Simulation summary

Calculations on anatase TiO2 with 1 Lu for Ti and 1 F for O in 16 formula units (lowest arrangement found, stress-free, space group Pm, the ideal anatase cell's axes a ≤ b, single domain at 0 K and fixed strain) with PBEsol (remark: the same calculation in r2SCAN+rVV10 missed its lab check; functionals disagree on whether it's polar; seems to include a switch that may be irreversible; the cell is polar, so this may be a frozen ferroelectric's response) yield a permittivity between fields of ±1 MV/cm (along b) of 88.8, a polarization induced by 1 MV/cm (along b, in the stiffer sense) of 6.06 μC/cm², an energy density stored at 1 MV/cm (along b, in the stiffer sense) of 2.90 J/cm³, a polarization induced by 1 MV/cm (along b, in the softer sense) of 9.48 μC/cm² and an energy density stored at 1 MV/cm (along b, in the softer sense) of 3.05 J/cm³.
With PBEsol, we obtain for perovskite-type BaTiO$_{3}$ in which lead replaces 4 of the barium atoms in 8 formula units (one quasi-random cell, stress-free, space group P42mc, pseudocubic axes a ≤ b ≤ c, single domain at 0 K and fixed strain) (remark: the same calculation in r2SCAN+rVV10 missed its lab check; the cell is polar, so this may be a frozen ferroelectric's response) a permittivity between fields of ±1 MV/cm (along b) of 156, a polarization induced by 1 MV/cm (along b) of 13.69 μC/cm² and an energy density stored at 1 MV/cm (along b) of 6.27 J/cm³.
Calculations on perovskite SrHfO3 with 1 Ce for Hf in 8 formula units (stress-free, space group P-1, pseudocubic axes a ≤ b ≤ c, single domain at 0 K and fixed strain) with LDA (remark: not checked against measurements) yield a permittivity between fields of ±1 MV/cm (along a) of 32.3, a polarization induced by 1 MV/cm (along a) of 2.77 μC/cm² and an energy density stored at 1 MV/cm (along a) of 1.38 J/cm³.
With LDA, we obtain for perovskite-type CaTiO$_{3}$ in which neodymium replaces 3 of the calcium atoms and aluminum replaces 3 of the titanium atoms in 8 formula units (one quasi-random cell, stress-free, space group P1, pseudocubic axes a ≤ b ≤ c, single domain at 0 K and fixed strain) (remark: the same calculation in r2SCAN+rVV10 missed its lab check; the perovskite cell's tilts and polarity may come from its cation order; the cell is polar, so this may be a frozen ferroelectric's response; r2SCAN+rVV10 overestimates undoped CaTiO3's permittivity) a permittivity between fields of ±1 MV/cm (along a) of 52.5, a polarization induced by 1 MV/cm (along a, in the stiffer sense) of 4.56 μC/cm², an energy density stored at 1 MV/cm (along a, in the stiffer sense) of 2.22 J/cm³, a polarization induced by 1 MV/cm (along a, in the softer sense) of 4.57 μC/cm² and an energy density stored at 1 MV/cm (along a, in the softer sense) of 2.24 J/cm³.
Calculations on perovskite CaTiO3 with 2 Bi for Ca and 1 Ca vacancy in 8 formula units (lowest arrangement found, stress-free, space group Pm, pseudocubic axes a ≤ b ≤ c, single domain at 0 K and fixed strain) with PBEsol (remark: the same calculation in r2SCAN+rVV10 missed its lab check; the perovskite cell's tilts and polarity may come from its cation order; the cell is polar, so this may be a frozen ferroelectric's response; r2SCAN+rVV10 overestimates undoped CaTiO3's permittivity) yield a permittivity between fields of ±1 MV/cm (along b) of 154, a polarization induced by 1 MV/cm (along b, in the stiffer sense) of 12.45 μC/cm², an energy density stored at 1 MV/cm (along b, in the stiffer sense) of 5.18 J/cm³, a polarization induced by 1 MV/cm (along b, in the softer sense) of 14.69 μC/cm² and an energy density stored at 1 MV/cm (along b, in the softer sense) of 5.76 J/cm³.
With PBEsol, we obtain for perovskite SrZrO3 with 1 In for Zr and 1 interstitial H in 8 formula units (lowest arrangement found, stress-free, space group P1, pseudocubic axes a ≤ b ≤ c, single domain at 0 K and fixed strain) (remark: not checked against measurements; the cell is polar, so this may be a frozen ferroelectric's response) a permittivity between fields of ±1 MV/cm (along c) of 39.9, a polarization induced by 1 MV/cm (along c, in the stiffer sense) of 3.44 μC/cm², an energy density stored at 1 MV/cm (along c, in the stiffer sense) of 1.72 J/cm³, a polarization induced by 1 MV/cm (along c, in the softer sense) of 3.45 μC/cm² and an energy density stored at 1 MV/cm (along c, in the softer sense) of 1.72 J/cm³.
Calculations on a coherent, periodic (110) multilayer of perovskite-phase CaTiO$_{3}$ and CaHfO$_{3}$ (1 and 1 cation planes in turn, stress-free, space group P21/c, pseudocubic axes a ≤ b, single domain at 0 K and fixed strain) with LDA (remark: the same calculation in r2SCAN+rVV10 missed its lab check; r2SCAN+rVV10 overestimates undoped CaTiO3's permittivity) yield a permittivity between fields of ±1 MV/cm (normal to the layers) of 32.7, a polarization induced by 1 MV/cm (normal to the layers) of 2.81 μC/cm² and an energy density stored at 1 MV/cm (normal to the layers) of 1.40 J/cm³.
With r2SCAN+rVV10 with PBEsol's Born charges and ε∞, we obtain for Sc-doped BaTiO$_{3}$ perovskite with 1 Sc on Ti sites and 1 interstitial hydrogen per 8 f.u. (lowest arrangement found, stress-free, space group P1, pseudocubic axes a ≤ b ≤ c, single domain at 0 K and fixed strain) (remark: this method missed its lab check; seems to include a switch that may be irreversible; the cell is polar, so this may be a frozen ferroelectric's response) a permittivity between fields of ±1 MV/cm (along a) of 97.4, a polarization induced by 1 MV/cm (along a, in the stiffer sense) of 4.60 μC/cm², an energy density stored at 1 MV/cm (along a, in the stiffer sense) of 2.24 J/cm³, a polarization induced by 1 MV/cm (along a, in the softer sense) of 12.46 μC/cm² and an energy density stored at 1 MV/cm (along a, in the softer sense) of 4.67 J/cm³.
Calculations on perovskite SrHfO3 with 1 Zn for Hf and 2 La for Sr in 8 formula units (lowest arrangement found, stress-free, space group P1, pseudocubic axes a ≤ b ≤ c, single domain at 0 K and fixed strain) with LDA (remark: not checked against measurements) yield a permittivity between fields of ±1 MV/cm (along a) of 28.3, a polarization induced by 1 MV/cm (along a, in the stiffer sense) of 2.41 μC/cm², an energy density stored at 1 MV/cm (along a, in the stiffer sense) of 1.20 J/cm³, a polarization induced by 1 MV/cm (along a, in the softer sense) of 2.42 μC/cm² and an energy density stored at 1 MV/cm (along a, in the softer sense) of 1.21 J/cm³.
Calculations on Ruddlesden-Popper Sr4Ti3O10 with 2 Ca for Sr in 2 formula units (lowest arrangement found, stress-free, space group Pc, the ideal Ruddlesden-Popper cell's axes a ≤ b, single domain at 0 K and fixed strain) with LDA (remark: the same calculation in r2SCAN+rVV10 missed its lab check; the Ruddlesden-Popper cell can't hold tilts that may lower it; the cell is polar, so this may be a frozen ferroelectric's response) yield a permittivity between fields of ±1 MV/cm (along b) of 95.7, a polarization induced by 1 MV/cm (along b, in the stiffer sense) of 8.08 μC/cm², an energy density stored at 1 MV/cm (along b, in the stiffer sense) of 3.75 J/cm³, a polarization induced by 1 MV/cm (along b, in the softer sense) of 8.70 μC/cm² and an energy density stored at 1 MV/cm (along b, in the softer sense) of 4.16 J/cm³.